Computed values

With r²SCAN+rVV10, we obtain for triclinic C14H6Br2O2 [P-1, #2] a density of states effective mass for electrons of 5.4 mₑ, an effective density of states at the conduction band edge at room temperature of 3.1e+20 cm^-3, an energy separation between the two lowest conduction bands of 0.16 eV, a m_h* of 5.8 mₑ, a density of states effective mass of holes of 7.7 mₑ and an effective density of states for holes at room temperature of 5.3e+20 cm^-3. With r²SCAN, we obtain for monoclinic RbKAgH3 (rubidium potassium silver hydride) [P2_1/m, #11] a density of states effective mass for electrons of 1.1 mₑ, an effective density of states at the conduction band edge at room temperature of 2.9e+19 cm^-3, an energy separation between the two lowest conduction bands of 0.00 eV, a m_h* of 3.1 mₑ, a density of states effective mass of holes of 5.1 mₑ and an effective density of states for holes at room temperature of 2.9e+20 cm^-3. With r²SCAN, we obtain for Y4O4S3 [Amm2] a density of states effective mass for electrons of 0.97 mₑ, an effective density of states at the conduction band edge at room temperature of 2.4e+19 cm^-3, an energy separation between the two lowest conduction bands of 0.92 eV, a m_h* of 0.94 mₑ, a density of states effective mass of holes of 1.3 mₑ and an effective density of states for holes at room temperature of 3.6e+19 cm^-3. Calculations on PbThV2O8 [I-4m2] with r²SCAN yield a density of states effective mass for electrons of 1.5 mₑ, an effective density of states at the conduction band edge at room temperature of 4.6e+19 cm^-3, an energy separation between the two lowest conduction bands of 0.39 eV, a m_h* of 1.3 mₑ, a density of states effective mass of holes of 2.0 mₑ and an effective density of states for holes at room temperature of 7.4e+19 cm^-3. Calculations on monoclinic LiTlSrBr4 (lithium thallium strontium bromide) [P2_1/m, #11] with r²SCAN+rVV10 yield a density of states effective mass for electrons of 1.9 mₑ, an effective density of states at the conduction band edge at room temperature of 6.4e+19 cm^-3, an energy separation between the two lowest conduction bands of 0.00 eV, a m_h* of 1.9 mₑ, a density of states effective mass of holes of 4.0 mₑ and an effective density of states for holes at room temperature of 2e+20 cm^-3. With r²SCAN, we obtain for trigonal NiMnSe2 (nickel manganese selenide) [P-3m1, #164] a density of states effective mass for electrons of 1.2 mₑ, an effective density of states at the conduction band edge at room temperature of 3.2e+19 cm^-3, a spacing of the two lowest conduction bands in the spin channel of the CBM of 0.58 eV, a ΔE from CBM to opposite-spin CBM of 0.62 eV, a m_h* of 0.60 mₑ and a density of states effective mass of holes of 0.69 mₑ. Calculations on triclinic Ca2Fe22O33 (calcium iron oxide) [P1, #1] with r²SCAN+U yield a density of states effective mass for electrons of 2.1 mₑ, an effective density of states at the conduction band edge at room temperature of 7.7e+19 cm^-3, a spacing of the two lowest conduction bands in the spin channel of the CBM of 0.05 eV, a ΔE from CBM to opposite-spin CBM of 0.52 eV, a m_h* of 13 mₑ and a density of states effective mass of holes of 6.6 mₑ. With r²SCAN, we obtain for rhombohedral Bi3O7As [R3m, #160] a density of states effective mass for electrons of 3.1 mₑ, an effective density of states at the conduction band edge at room temperature of 1.4e+20 cm^-3, an energy separation between the two lowest conduction bands of 1.15 eV, a m_h* of 2.1 mₑ, a density of states effective mass of holes of 7.6 mₑ and an effective density of states for holes at room temperature of 5.3e+20 cm^-3. With r²SCAN+rVV10, we obtain for rhombohedral Cs3La3CeS8 (cesium lanthanum cerium sulfide) [R-3m, #166] a density of states effective mass for electrons of 27 mₑ, an effective density of states at the conduction band edge at room temperature of 3.6e+21 cm^-3, an energy separation between the two lowest conduction bands of 0.15 eV, a m_h* of 1.6 mₑ, a density of states effective mass of holes of 3.2 mₑ and an effective density of states for holes at room temperature of 1.5e+20 cm^-3. Calculations on orthorhombic KCo3FeP3O12 [Pnnm, #58] with r²SCAN+U yield a density of states effective mass for electrons of 24 mₑ, an effective density of states at the conduction band edge at room temperature of 2.9e+21 cm^-3, a spacing of the two lowest conduction bands in the spin channel of the CBM of 0.00 eV, a ΔE from CBM to opposite-spin CBM of 0.54 eV, a density of states effective mass of holes of 13 mₑ and an effective density of states for holes at room temperature of 1.2e+21 cm^-3. With r²SCAN, we obtain for monoclinic SrTeO3 [P2_1/c, #14] a density of states effective mass for electrons of 2.2 mₑ, an effective density of states at the conduction band edge at room temperature of 8e+19 cm^-3, an energy separation between the two lowest conduction bands of 0.18 eV, a m_h* of 5.1 mₑ, a density of states effective mass of holes of 9.1 mₑ and an effective density of states for holes at room temperature of 6.9e+20 cm^-3. With r²SCAN, we obtain for KTe3O6F [R-3] a density of states effective mass for electrons of 4.3 mₑ, an effective density of states at the conduction band edge at room temperature of 2.2e+20 cm^-3, an energy separation between the two lowest conduction bands of 0.28 eV, a m_h* of 2.4 mₑ, a density of states effective mass of holes of 4.0 mₑ and an effective density of states for holes at room temperature of 2e+20 cm^-3. Calculations on orthorhombic RaMn2O3 (radium manganese oxide) [Immm, #71] with r²SCAN+U yield a density of states effective mass for electrons of 0.34 mₑ, an effective density of states at the conduction band edge at room temperature of 5e+18 cm^-3, a spacing of the two lowest conduction bands in the spin channel of the CBM of 1.30 eV, a m_h* of 1.7 mₑ, a density of states effective mass of holes of 5.4 mₑ and an effective density of states for holes at room temperature of 3.1e+20 cm^-3. With r²SCAN, we obtain for orthorhombic Sr4Zr3O10 (strontium zirconium oxide) [Pbca, #61] a density of states effective mass for electrons of 0.93 mₑ, an effective density of states at the conduction band edge at room temperature of 2.2e+19 cm^-3, an energy separation between the two lowest conduction bands of 0.00 eV, a m_h* of 7.2 mₑ, a density of states effective mass of holes of 13 mₑ and an effective density of states for holes at room temperature of 1.1e+21 cm^-3. With r²SCAN, we obtain for triclinic Cu3ZnV4O14 (copper zinc vanadium oxide) [P1, #1] a density of states effective mass for electrons of 3.4 mₑ, an effective density of states at the conduction band edge at room temperature of 1.6e+20 cm^-3, a spacing of the two lowest conduction bands in the spin channel of the CBM of 0.07 eV, a ΔE from CBM to opposite-spin CBM of 0.07 eV, a m_h* of 7.5 mₑ and a density of states effective mass of holes of 5.3 mₑ. With r²SCAN+rVV10, we obtain for monoclinic AuRb4ICl2 [P2/m, #10] a density of states effective mass for electrons of 1.2 mₑ, an effective density of states at the conduction band edge at room temperature of 3.1e+19 cm^-3, an energy separation between the two lowest conduction bands of 0.70 eV, a m_h* of 3.1 mₑ, a density of states effective mass of holes of 4.7 mₑ and an effective density of states for holes at room temperature of 2.5e+20 cm^-3.